Computed values

amorphous SiO2 with 4.1×10¹⁴ OH/cm², reaction [C2F3O2]* + Hf(NMe2)4 → NMe2* + [C2F3O2]Hf(NMe2)3 (Hf(NMe2)4 = tetrakis(dimethylamido)hafnium) at a full inhibitor layer of CF3COOH (bound by CF3COOH + OH* → C2O2F3* + H2O; 3.4 per nm²), less one molecule per cell,, 1.45 nm² cell by r2SCAN+rVV10 (remark: not checked against measurements; a higher saddle may lie on the way; an unconfirmed saddle; one patch of a glass that a learned potential made; the slab has a lower form) -> energy of the transition state with respect to the separated reactants -0.64 eV, barrier height measured from the adsorbed state 0.06 eV
a-Si3N4 with 4.3 NH2/nm² and 4.3 NH/nm², reaction N-H* + HfCp(NMe2)3 → N-Hf(C5H5)(NMe2)2* + HNMe2 (HfCp(NMe2)3 = (cyclopentadienyl)tris(dimethylamido)hafnium) at a full inhibitor layer of trichloro(propyl)silane (bound by Si(nPr)Cl3 + H* → SiC3H7Cl2* + HCl; 2.6 per nm²), less one molecule per cell,, 1.16 nm² cell by HSE06-D3(BJ)//r2SCAN+rVV10 (remark: not checked against measurements; its edge-sharing tetrahedra may be unusually reactive; one patch of a glass that a learned potential made; the slab has a lower form) -> energy of the transition state with respect to the separated reactants 0.91 eV, barrier height measured from the adsorbed state 1.70 eV, TS energy on the inhibited surface relative to that on the uninhibited surface, each at its best site 1.50 eV, reaction energy from the separated reactants to the adsorbed products 0.90 eV, net reaction energy with reactants and products at infinite separation 0.32 eV
clean Ru(0001) surface, reaction Hf(NMe2)4 → C8H23HfN4* + H* (by C-H scission; Hf(NMe2)4 = tetrakis(dimethylamido)hafnium) at a full inhibitor layer of hexafluoroacetylacetone (enol) (bound by Hhfac → C5HO2F6* + ½ H2; 2.5 per nm²), 1.57 nm² cell by rev-vdW-DF2//r2SCAN+rVV10 (remark: not checked against measurements; the inhibitors move aside, over an unknown barrier) -> energy of the transition state with respect to the separated reactants 0.18 eV, barrier height measured from the adsorbed state 0.91 eV, TS energy on the inhibited surface relative to that on the uninhibited surface, each at its best site 3.02 eV
clean W(110) surface, reaction MoCl5 → MoCl4* + Cl* at a full inhibitor layer of methanethiol (bound by MeSH → CH3S* + ½ H2; 8.1 per nm²), less one molecule per cell,, 1.48 nm² cell by optB88-vdW//r2SCAN+rVV10 (remark: not checked against measurements; the reference layer relaxed to a lower form) -> energy of the transition state with respect to the separated reactants -0.91 eV, TS energy on the inhibited surface relative to that on the uninhibited surface, each at its best site 5.08 eV